Computed values

NaLaIn2Cl6 in R3, No. 146 was studied in DFT-PBEsol, where its static εr equals 14.2.
Within BLYP, Rb2AuCl in R-3m is found to have a static εr of 6.7.
Within DFT (r2SCAN), anatase-type TaNO (+1.5% biaxial strain in the (001) plane, other dimensions held) is found to have a static εr of 42.5.
CdGaAlSTe2Se in P1, No. 1 was studied in DFT (r2SCAN), where its static εr equals 9.8.
zinc-blende MgSe in F-43m was studied in PBEsol+D4, where its static εr equals 7.1.
Within DFT (r2SCAN), RbK2TlCl4 in P2/m is found to have a static εr of 7.8.
BaCu2TiS3Se in P1, No. 1 was studied in DFT-PBEsol (remark: doubtful), where its static εr equals 13.5.
Ca2SiSe4 in Ama2, No. 40 was studied in DFT (r2SCAN), where its static εr equals 12.4.
Within DFT-PBEsol, Au3NbTe4 in P-43m, No. 215 (remark: doubtful) is found to have a static εr of 12.3.
ordered Ca2AsBr0.5I0.5 in R-3m, No. 166 (+3% shear strain between [11-20] and [1-100]) was studied in DFT-PBEsol, where its static εr equals 13.5.
ScHOSe in P21/m was studied in DFT-PBEsol, where its static εr equals 17.4.
Within DFT-PBEsol, NaLiZnSe2 in Cm, No. 8 (remark: doubtful) is found to have a static εr of 10.7.
ordered In0.25Al0.75As in Pmm2, No. 25 (on the lattice of InAl3P4) was studied in DFT (r2SCAN), where its static εr equals 10.3.
Within GAM, CsRb4AgO2Te in P4/mmm, No. 123 (remark: doubtful) is found to have a static εr of 8.4.
Within DFT-PBEsol, FrKBr2 in R-3m, No. 166 is found to have a static εr of 5.9.
Within DFT-PBEsol, LuSbO3 in R3m, No. 160 is found to have a static εr of 9.1.
Within DFT-PBEsol, La4S2TeSeH4 in C2/m, No. 12 (+0.8% biaxial strain in the (001) plane) is found to have a static εr of 15.4.
Na6OTe2 in P-3m1, No. 164 was studied in r2SCAN+D4, where its static εr equals 11.0.
GaAl6As7 in I-4m2, No. 119 was studied in DFT-PBEsol, where its static εr equals 12.0.
Within DFT (r2SCAN), ordered Mg0.2Zn0.8Se0.8Te0.2 in Imm2, No. 44 is found to have a static εr of 9.2.
Within DFT (r2SCAN), Rb2OsO2F4 in C2/m, No. 12 is found to have a static εr of 7.3.
Cd2AsI in I-42d was studied in DFT-PBEsol (remark: doubtful), where its static εr equals 13.2.
Sr2SnO2SeS in Cm, No. 8 was studied in DFT-PBEsol, where its static εr equals 17.9.
Within DFT-PBEsol, SrV2O6 in C2/m (+0.8% biaxial strain in the (010) plane) is found to have a static εr of 22.9.